DFT results

Bi$_5$SbSe$_3$Te$_6$ (space group Cm, monoclinic); rVV10; bulk modulus 33 GPa
Hf$_2$NbSb (space group P4/mmm, tetragonal); MACE-MPA-0 (machine-learned potential); bulk modulus 129 GPa
CsRbScAgF$_6$ (space group R3, rhombohedral); r2SCAN; bulk modulus 51 GPa
Al$_2$S$_2$Te (space group C2/m, monoclinic); rev-vdW-DF2; bulk modulus 30 GPa
Hf4Se5S3 (space group Pm); rVV10; bulk modulus 36 GPa
IrNi$_2$ (space group I4/mmm, tetragonal); HISS; bulk modulus 277 GPa
InGaAlP3 (space group Cmc21); SevenNet-l3i5 (machine-learned potential); bulk modulus 68 GPa
Ag$_6$ZnSn$_2$ (space group Immm, orthorhombic); PET-OMat-S (machine-learned potential); bulk modulus 72 GPa